Simulation summary

We ran HSE06 on the point defect S<sub>F</sub> (site 2 of 5) in K<sub>2</sub>HTiF<sub>7</sub> (No. 11) (1 out of 28) (remark: doubtful: the result may have an error that comes from the set-up or the analysis) and found that its maximum local spin moment is 0.463 Bohr magnetons.
We ran optB88-vdW on the point defect P<sub>O</sub> (3-fold site) in orthorhombic copper metagermanate (No. 51) (1 out of 24) (remark: not the ground state) and found that its maximum local spin moment is 0.533 Bohr magnetons.